Simulation summary

rMS-RPBEl run on monoclinic Co2Pt2Ni5 [No. 12] finished: magnetic moment = 0.90 Bohr magnetons per atom
HLE17 run on cubic MnRhPtAl [No. 216] finished: magnetic moment = 1.22 Bohr magnetons per atom
HSE06 hybrid DFT run on (001)-oriented monoclinic Mn2Ni4Zn3 surface [No. 12], 14.7 Å thick finished: magnetic moment = 1.06 Bohr magnetons per atom
DFT (PBEsol) run on (100)-oriented tetragonal U2Ni2In surface [No. 127], 11.2 Å thick (remark: doubtful) finished: magnetic moment = 0.39 Bohr magnetons per atom
r2SCAN meta-GGA run on (101)-oriented tetragonal WCo3Al2 surface [No. 123], 10.5 Å thick (remark: doubtful) finished: magnetic moment = 0.13 Bohr magnetons per atom
DFT (PBEsol) run on Ni2Zn2Ge, (10-10)-oriented slab, around 14 Å in thickness, indices relative to the ordered structure's axes, outermost Ni exchanged for Co finished: magnetic moment = 0.05 Bohr magnetons per atom
r2SCAN meta-GGA run on (110)-oriented cubic HfCoNiIn surface [No. 216], 4.4 Å thick finished: magnetic moment = 0.14 Bohr magnetons per atom
HSE06 hybrid DFT run on monoclinic LiCrBr4 [No. 10], isolated sheet, layer count 1 finished: magnetic moment = 0.50 Bohr magnetons per atom
DFT (PBEsol) run on MnAu6Ag2 [C2/m], (100) surface, 8.6 Å film finished: magnetic moment = 0.49 Bohr magnetons per atom
rMGGAC run on (100)-oriented tetragonal YCoRuGe2 surface [No. 119], 4.0 Å thick (remark: doubtful) finished: magnetic moment = 0.34 Bohr magnetons per atom
r2SCAN meta-GGA run on Nb2Co7, (001) film, about 12 Å thick, with Cu for the outermost Co (remark: doubtful) finished: magnetic moment = 0.83 Bohr magnetons per atom
r2SCAN+rVV10 run on VMnFeGa [F-43m], (110) surface, 8.0 Å film (remark: doubtful) finished: magnetic moment = 1.01 Bohr magnetons per atom
r2SCAN meta-GGA run on Ti6Bi2N, (0001)-oriented slab, around 14 Å in thickness, indices relative to the ordered structure's axes, outermost Bi exchanged for Sb finished: magnetic moment = 0.33 Bohr magnetons per atom
r2SCAN meta-GGA run on tetragonal ScFeGe [No. 139] finished: magnetic moment = 0.17 Bohr magnetons per atom
r2SCAN+rVV10 run on Ti2ZrMoTe8 [P2/m], sheet, 2 layers (remark: not the ground state) finished: magnetic moment = 0.19 Bohr magnetons per atom
HSE06 hybrid DFT run on (0001)-oriented rhombohedral CoCu surface [No. 166], 16.4 Å thick (remark: doubtful: the cells may be in different spin or electronic states, so their differences needn't come from the stated change) finished: magnetic moment = 0.97 Bohr magnetons per atom
r2SCAN meta-GGA run on (110)-oriented tetragonal RhNi4 surface [No. 139], 5.4 Å thick finished: magnetic moment = 0.82 Bohr magnetons per atom
DFT (PBEsol) run on (010)-oriented orthorhombic CrRh5 surface [No. 65], 16.8 Å thick finished: magnetic moment = 0.13 Bohr magnetons per atom
HSE06 hybrid DFT run on (110)-oriented cubic HfIrCoIn surface [No. 216], 9.0 Å thick finished: magnetic moment = 0.28 Bohr magnetons per atom
DFT (PBEsol) run on Ca2CuF8 [C2/m], (100) surface, 13.3 Å film finished: magnetic moment = 0.09 Bohr magnetons per atom
DFT-LDA run on α-TiCl3, isolated sheet, 2-layer stack finished: magnetic moment = 0.25 Bohr magnetons per atom
r2SCAN+rVV10 run on tetragonal MnFe2MgN [No. 123] finished: magnetic moment = 1.64 Bohr magnetons per atom
DFT (PBEsol) run on GdVO3 [Pnma], (001) surface, 5.3 Å film (remark: not the ground state) finished: magnetic moment = 1.77 Bohr magnetons per atom
HSE06 hybrid DFT run on (110)-oriented monoclinic VInF3 surface [No. 12], 11.1 Å thick finished: magnetic moment = 0.49 Bohr magnetons per atom
WC run on (110)-oriented L10 CoNi surface, 8.6 Å thick finished: magnetic moment = 1.22 Bohr magnetons per atom
HISS run on VNbO4 [Cmm2], (100) surface, 9.9 Å film finished: magnetic moment = 0.23 Bohr magnetons per atom
HSE03 run on Hf2ZnN, (11-20)-oriented slab, around 10 Å in thickness, indices relative to the ordered structure's axes, outermost Zn exchanged for Mn finished: magnetic moment = 0.38 Bohr magnetons per atom
optB88-vdW run on tetragonal Sr2MnO3F [No. 129] (remark: not the ground state) finished: magnetic moment = 0.57 Bohr magnetons per atom
DFT (PBEsol) run on CePdP [P63/mmc], (11-20) surface, 6.2 Å film finished: magnetic moment = 0.26 Bohr magnetons per atom
DFT (PBEsol) run on (100)-oriented orthorhombic Co2PtNi4 surface [No. 44], 6.3 Å thick finished: magnetic moment = 1.00 Bohr magnetons per atom
DFT (PBEsol) run on rhombohedral RuCo3Cu [No. 160] finished: magnetic moment = 0.91 Bohr magnetons per atom
HSE06 hybrid DFT run on (001)-oriented monoclinic Co4PtNi8 surface [No. 12], 10.2 Å thick finished: magnetic moment = 1.23 Bohr magnetons per atom